Simulation summary

Formula	Space group	System	Method	Result
ZnIn2Te4	R3m	-	rVV10	wavenumber of the lowest-lying optical phonon at the Brillouin zone centre (negative if imaginary) 16.04 cm^-1
ordered Ge0.5Si3.5C	R3m, #160	(0001) plane strained biaxially by -3%, remaining dimensions unchanged	PET-MAD-S 1.6 (machine-learned potential)	wavenumber of the lowest-lying optical phonon at the Brillouin zone centre (negative if imaginary) 77.10 cm^-1
Al2ZnAgLa	I-4m2, #119	-	PET-MAD-S 1.6 (machine-learned potential)	wavenumber of the lowest-lying optical phonon at the Brillouin zone centre (negative if imaginary) 63.75 cm^-1
Zr3PtSSe7	P3m1, #156	-	r2SCAN+D3(BJ)	wavenumber of the lowest-lying optical phonon at the Brillouin zone centre (negative if imaginary) 17.23 cm^-1
Zn2Cd4Se5Te	P3m1, #156	2 GPa	PET-OMat-S (machine-learned potential)	wavenumber of the lowest-lying optical phonon at the Brillouin zone centre (negative if imaginary) 20.46 cm^-1
ordered In0.25Ga0.75P0.5Sb0.5	R3m, #160	[11-20]–[1-100] shear strain: +1.5%	PET-OMAD-S (machine-learned potential)	wavenumber of the lowest-lying optical phonon at the Brillouin zone centre (negative if imaginary) 29.31 cm^-1
h-BN	P6_3/mmc, #194	[11-20]–[0001] shear strain: +2.4%	rVV10	wavenumber of the lowest-lying optical phonon at the Brillouin zone centre (negative if imaginary) 46.10 cm^-1
Pb3CdSe3Te	R3m, #160	-	GFN1-xTB (tight binding)	wavenumber of the lowest-lying optical phonon at the Brillouin zone centre (negative if imaginary) 42.32 cm^-1
PtMo2W	P4_2/mmc, #131	-	PBEsol	wavenumber of the lowest-lying optical phonon at the Brillouin zone centre (negative if imaginary) 89.14 cm^-1
As2S2Te	R3m, #160	at the lattice parameters of Sb2S2Te	r2SCAN+rVV10	wavenumber of the lowest-lying optical phonon at the Brillouin zone centre (negative if imaginary) -143.6 cm^-1
YCaSb	P4/nmm, #129	-	PBEsol	wavenumber of the lowest-lying optical phonon at the Brillouin zone centre (negative if imaginary) 46.43 cm^-1
Hf2PbSrO6	Imm2, #44	-	r²SCAN	wavenumber of the lowest-lying optical phonon at the Brillouin zone centre (negative if imaginary) 37.33 cm^-1
Ba2MnZn2Sb2O2	I4/mmm	-	r²SCAN	wavenumber of the lowest-lying optical phonon at the Brillouin zone centre (negative if imaginary) 47.21 cm^-1
CdZn6S7	R3m	-	PBEsol	wavenumber of the lowest-lying optical phonon at the Brillouin zone centre (negative if imaginary) 31.86 cm^-1; direction-averaged optical dielectric constant 6.173; directionally averaged long-wavelength refractive index 2.485
Rh3Nb	Pm-3m, #221	biaxial ε_∥ = -2%, (111) plane	HISS	wavenumber of the lowest-lying optical phonon at the Brillouin zone centre (negative if imaginary) 151.3 cm^-1
LiC2O2	C2/m, #12	-	MACE-MPA-0 (machine-learned potential)	wavenumber of the lowest-lying optical phonon at the Brillouin zone centre (negative if imaginary) 70.88 cm^-1
BaCaMg	I4mm	+1% biaxial strain in the (110) plane	PET-OMat-S (machine-learned potential)	wavenumber of the lowest-lying optical phonon at the Brillouin zone centre (negative if imaginary) 79.97 cm^-1
Ru3Ta	P6_3/mmc, #194	-	r²SCAN	wavenumber of the lowest-lying optical phonon at the Brillouin zone centre (negative if imaginary) 47.41 cm^-1
ZrHf2SeTe5	P3m1, #156	6 GPa	rVV10	wavenumber of the lowest-lying optical phonon at the Brillouin zone centre (negative if imaginary) 29.95 cm^-1
HfNiRhIn	F-43m	-	PBEsol	wavenumber of the lowest-lying optical phonon at the Brillouin zone centre (negative if imaginary) 124.7 cm^-1
Al5Ag3	Cmm2, #35	-	PET-MAD-S 1.6 (machine-learned potential)	wavenumber of the lowest-lying optical phonon at the Brillouin zone centre (negative if imaginary) 68.32 cm^-1
ordered Zn0.75Cd0.25S0.25Se0.25Te0.5	Cm, #8	-	r²SCAN	wavenumber of the lowest-lying optical phonon at the Brillouin zone centre (negative if imaginary) 55.83 cm^-1
ScLaSe2	P4/mmm, #123	-	HSE06	wavenumber of the lowest-lying optical phonon at the Brillouin zone centre (negative if imaginary) 59.45 cm^-1
Sc2HfO5	C2/c	on the lattice of Lu2HfO5	r²SCAN	wavenumber of the lowest-lying optical phonon at the Brillouin zone centre (negative if imaginary) 90.51 cm^-1; direction-averaged optical dielectric constant 4.250; directionally averaged long-wavelength refractive index 2.062
Sn2PtS3Se3	P3m1	+2.4% uniaxial strain along [0001], other dimensions held	PET-OMat-S+D3(BJ) (machine-learned potential)	wavenumber of the lowest-lying optical phonon at the Brillouin zone centre (negative if imaginary) 17.38 cm^-1
ordered K0.5Rb0.5CaAs0.5Sb0.5	P4mm, #99	-	r2SCAN+D4	wavenumber of the lowest-lying optical phonon at the Brillouin zone centre (negative if imaginary) 45.85 cm^-1; direction-averaged optical dielectric constant 5.352; directionally averaged long-wavelength refractive index 2.313
ordered In0.6Ga0.2Al0.2Sb	Imm2, #44	-	PBEsol	wavenumber of the lowest-lying optical phonon at the Brillouin zone centre (negative if imaginary) 33.78 cm^-1; average κ_L at room temperature 8.737 W/m·K; directionally averaged lattice thermal conductivity at room temperature without isotope scattering 8.790 W/m·K
Sn2Si3C3	Pm	+1% biaxial strain in the (100) plane, other dimensions held	PET-MAD-S 1.6 (machine-learned potential)	wavenumber of the lowest-lying optical phonon at the Brillouin zone centre (negative if imaginary) 65.93 cm^-1
ZnBa2O3	Pnma, #62	-	rigid-ion Morse (force field)	wavenumber of the lowest-lying optical phonon at the Brillouin zone centre (negative if imaginary) 40.85 cm^-1
CuIrNb2	P4/mmm, #123	-	PBEsol	wavenumber of the lowest-lying optical phonon at the Brillouin zone centre (negative if imaginary) 120.7 cm^-1; ρ_ph(300 K) in the ab plane 23.63 micro-ohm cm; phonon-induced electrical resistivity in the c direction at room temperature 33.32 micro-ohm cm; electron-phonon mass enhancement parameter λ 0.964; conduction-electron mean free path at room temperature 3.182 nm
CoMn	Pm-3m, #221	biaxial ε_∥ = +1.2%, (110) plane	PBEsol	wavenumber of the lowest-lying optical phonon at the Brillouin zone centre (negative if imaginary) 258.2 cm^-1
ordered In0.75Al0.25P0.75As0.25	Pmm2, #25	-	r²SCAN	wavenumber of the lowest-lying optical phonon at the Brillouin zone centre (negative if imaginary) 58.14 cm^-1